Calculated properties

formula, space group, case, method, calculated lowest direct band-gap energy E_dir [eV]
ordered Cs₀.₅Rb₀.₅MgCl₃, "P6̄m2, no. 187", -3% (0001) biaxial strain, GW (G0W0 from PBE), 7.720